First-principles data

[r²SCAN] TiO(SO4) (space group Pnma): hole mass (along b) = 0.74 m_e, hole mass (along c) = 9.5 m_e, hole mass (along a) = 14 m_e
[HSE] potassium arsenide (space group P63/mmc): calculated least direct gap = 0.79 eV, calculated band gap with spin-orbit coupling = 0.73 eV